formula, system, method, result
gaseous SiH2(NEt2), name: (diethylamido)dihydridosilicon, ωB97X-D3(BJ), Si-H distance (center to ligand) 1.497 Å; Si-N distance 1.721 Å; H-Si-H angle 110 degrees; H-Si-N angle 107 degrees
one Ag atom on free-standing graphene with a hexavacancy (one ring removed), where it lands, r2SCAN+rVV10, Bader charge of Ag 0.57 e; Hirshfeld moment of Ag 0.04 μB; net spin moment 1 μB; shortest Ag-C distance 2.01 Å